First-principles data

[r²SCAN] In2Te5 [I4/m]: hole mass (harmonic mean over directions) = 0.528 m_e, highest zone-centre vibration of the computed cell = 191.3 cm⁻¹
[HSE03] AtSY [P21/m]: volume = 38.8 Å³ per atom
[r²SCAN] B2NP [Pmn21]: hole mass (harmonic mean over directions) = 0.352 m_e
[vdW-DF-C09] AuRhTi [C2/c] (remark: doubtful: it includes the strain energy of another functional's geometry): energy of formation = -0.55 eV per atom